Computed values

## tetragonal Hf₃TaNi₄AlSn₃ (P4̄2m, tetragonal)
r²SCAN results
ΔHf: -0.57 eV per atom

## cubic carborundum (SiC) (I4̄3d, cubic)
GW (G0W0 from r²SCAN) results
calculated band gap: 1.53 eV
experimental value: SiC (6H, P63mc): band gap = 2.9 eV (300 K, indirect)

## TlScZr2Se6 (P-31m)
r²SCAN results
ΔHf: -1.53 eV per atom

## orthorhombic Y₃Ni₂RhSb₃(1 3 2) surface (Imm2, orthorhombic), no spin
r²SCAN results
specific surface energy: 1.26 J/m²